Calculated properties

Ba<sub>2</sub>NdInS<sub>5</sub> (Cmc2<sub>1</sub>, No. 36) was studied in r2SCAN+rVV10, where its field gradient Vzz (In) equals 11.5 ×10²¹ V/m², its field gradient's asymmetry (In) equals 0.74, its quadrupole coupling size (In) equals 215 MHz and its highest NQR line (In) equals 34.2 MHz.
ScTiCu<sub>4</sub>ZnAl (P4/mmm, No. 123) was studied in r2SCAN, where its field gradient Vzz (Sc) equals -0.26 ×10²¹ V/m², its field gradient's asymmetry (Sc) equals 0.00, its quadrupole coupling size (Sc) equals 1.38 MHz, its highest NQR line (Sc) equals 0.296 MHz, its field gradient Vzz (Ti) equals 0.07 ×10²¹ V/m² and its field gradient's asymmetry (Ti) equals 0.00.